Calculations on CaPb2AsBi [P3m1] with DFT (PBEsol) yield an E_f of -0.26 eV per atom. Calculations on Ba2Hf2P3F3 [P-6m2] with DFT (PBEsol) yield an E_f of -1.93 eV per atom. With DFT (PBEsol), we obtain for TaMoW2 [Pmmm] an E_f of -0.11 eV per atom. Calculations on Ti2CrC2N [I4mm] with WC (remark: doubtful: it includes the strain energy of another functional's geometry) yield an E_f of -1.01 eV per atom. Calculations on lanthanum scandium tantalum oxide (LaScTa2O8) [Cm] with DFT (PBEsol) yield an E_f of -3.18 eV per atom. With PET-OMat-S (machine-learned potential), we obtain for Hg8SeS4Te3 [Cmm2] an E_f of 0.15 eV per atom. Calculations on SnMoTe4 [P-3m1] with r2SCAN+rVV10 (remark: doubtful: it includes the strain energy of another functional's geometry) yield an E_f of -0.01 eV per atom. Calculations on AlBNP [P3m1] with r2SCAN+rVV10 yield an E_f of -0.40 eV per atom. With DFT (PBE), we obtain for chromium iron phosphide (CrFe2P12) [P2_1/c] an E_f of -0.34 eV per atom. With PET-OMat-S (machine-learned potential), we obtain for VSn2Se6 [P-3m1] (remark: doubtful: it includes the strain energy of another functional's geometry) an E_f of -0.37 eV per atom. With DFT (r2SCAN), we obtain for WC-type hafnium monosulfide an E_f of -1.72 eV per atom. Calculations on lead zirconate (PbZrO3) [Amm2] with DFT (PBE) (remark: doubtful: it includes the strain energy of another functional's geometry) yield an E_f of -2.48 eV per atom.